DFT-r2SCAN predicts that Ag1 B3 Zr2 (space group R3m, no. 160) has a shear modulus G of 101.6 GPa and an elastic modulus of 252 GPa. DFT-r2SCAN predicts that the (0001) surface of TcMn4Os3 (space group P-6m2) has a γ_surf of 2.15 J/m².